First-principles data

Compound; Space group; Case; Method; Remark; Result
beta-Si₃N₄; -; boron dopant on a silicon site, M_tot = 1 μ_B at q = 0, M_tot = 0 μ_B at q = -1; r²SCAN + one-dimensional multiphonon theory with HSE06 coupling; "from an extrapolated curve; near or past the s-wave limit, so it only shows fast capture; such values missed their lab check badly, and real capture can be far faster"; direct multiphonon capture cross-section at 300 K (hole capture at charge -1) 1.2e-13 cm²
dipolar dissociation (DD) channel e⁻ + TeH(CF₃) → H⁻ + [Te(CF₃)]⁺ + e⁻ (gas phase); -; -; B2GP-PLYP-D3(BJ)//ωB97X-D3(BJ); not checked against measurements; thermochemical threshold energy at 0 K 11.34 eV
reaction Al(Me-amd)(CH3)2* → Al(Me-amd)(CH3)* + CH3* on Co(0001); -; Me-amd: N,N'-dimethylacetamidinate; r²SCAN+rVV10//rev-vdW-DF2; this method puts whole depositions too far uphill; reaction energy (each species adsorbed separately) -0.47 eV
gas-phase dissociation Ir(acac)(C2H4)⁺ → Ir(C2H4) + acac⁺ (rearranged); -; acac: acetylacetonato; ωB97M-V//ωB97X-D3(BJ); not checked against measurements; dissociation energy at 0 K 5.16 eV
C_O substitutional defect near the amorphous SiO₂–amorphous InGaZnO₄ interface, model 2; -; 6.6 Å into the a-InGaZnO₄ from interface 1; TASK; "one site in one model; the glass itself may hold the carrier; includes a wider rearrangement of the stack; an unsure charge correction; the same calculation in HSE06 missed its lab check"; transition level above valence band of amorphous InGaZnO4 (+4/-2) 1.70 eV
low quartz (SiO₂); -; defect pair of a phosphorus dopant on a silicon site and a sulfur dopant on an oxygen site, charge -1, atom: S with 1 Si at 2.01 Å, part of the defect; r²SCAN; -; Bader charge of S (ground state) -1.30 e
tetragonal (P42/nmc) ZrO2 with Sr on 6.25% of the cation sites and compensating vacancies on 3.12% of the O sites; -; clamped to the polar phase's (111) plane at -2% biaxial strain, in its own lowest orientation, one quasi-random Zr30Sr2O62 cell; r²SCAN; "not checked against measurements; the tetragonal cell is distorted, and is tetragonal only on average"; mean optical permittivity 4.90
amorphous TiO2 with 4.1 OH per nm²; -; reaction O-H* + Hf(MeCp)2Me2 → O-Hf(MeCp)Me2* + MeCpH (Hf(MeCp)2Me2 = dimethylbis(methylcyclopentadienyl)hafnium), 1.46 nm² cell; rev-vdW-DF2//r²SCAN+rVV10; "r2SCAN+rVV10 missed its lab check on barriers; one patch of a glass that a learned potential made"; "activation barrier (from the adsorbed state) 1.05 eV; transition-state energy (relative to the separated reactants) 0.01 eV"
a-InGaZnO (In:Ga:Zn = 10:1:1); -; In atom (bonded to 5 O at 2.08 to 2.19 Å) (the higher in coupling of 2 such), quenched sample no. 4, free of defects; r²SCAN with semicore states; "such values missed their lab check, which had only other elements; a learned potential made the glass"; quadrupole coupling C_Q of ¹¹⁵In 223 MHz
gaseous Co(dmap)2; -; dmap: 1-dimethylamino-2-propoxo; PBE0-D3(BJ); -; energy of the quartet relative to the doublet 11.3 kJ/mol
diamond cubic Si; Fd-3m; Cu on Si's site, charge -2, spin 1/2, about Cs symmetry, nucleus: Cu with 4 Si at 2.27 to 2.31 Å, part of the defect, 2.31 Å from the atom with the most spin; r²SCAN on HSE06 geometries; "transition-metal guests' couplings missed their lab check; the orbital term is left out, and may be large"; axial ⁶³Cu hyperfine coupling b (A∥ = a + 2b) 61.4 MHz
InGaZnO₄ (amorphous, low density, 5.53 g/cm³); -; "Ga atom (bonded to 4 O; 3.00 Å from the defect) at interstitial H (charge +1; as a hydroxyl; nearest metals In at 2.6 Å, Zn at 2.7 Å, In at 2.8 Å, Ga at 3.0 Å and In at 3.1 Å)"; LAK on r²SCAN geometries; "such values missed their lab check; a learned potential made the glass"; quadrupole coupling C_Q of ⁷¹Ga -13.6 MHz
AlMe2Cl adsorbed on bare wurtzite ZnO(10-10); -; coverage 0.75 per nm², intact; HSE06-D3//r²SCAN+rVV10; "not checked against measurements; counts from the monomer, though the vapour can be largely dimers; at best metastable, as a reacted form is lower in r2SCAN+rVV10"; adsorption energy (negative if bound) -2.99 eV
Si₂N₂O; Cmc2₁; defect pair of a boron dopant on a silicon site and hydrogen at an interstitial site, charge state +1, total spin 1/2, approximate point group C1; r²SCAN on HSE06 geometries; -; "net spin on all the B atoms -0.01 electrons; net spin on all the H atoms 0.00 electrons; net spin on all the N atoms 0.91 electrons; net spin on all the O atoms 0.11 electrons; net spin on all the Si atoms -0.01 electrons"
gas-phase reaction GaH2(OEt) → GaH2 + OEt; -; -; CCSD(T)//PBE0-D3(BJ); not checked against measurements; bond dissociation enthalpy at 298 K 405.1 kJ/mol
rhombohedral BaTiO₃; -; boron dopant on a barium site; r²SCAN; -; "unpaired electrons (charge +1) 0.0; unpaired electrons (charge 0) 1"